clean m-HfO2(-111), surface O atom (bonded to 3 Hf, and to Mo of the adsorbate; 1.0 Å below the adsorbate-free surface's top heavy atom) beside intact adsorbed MoO2Cl2, adsorption density 0.76 nm⁻² by r2SCAN+rVV10 -> shortest O-Hf bond distance 2.12 Å, O-Hf bond length (max) 2.21 Å, length of the O-Mo bond to the adsorbed species 2.41 Å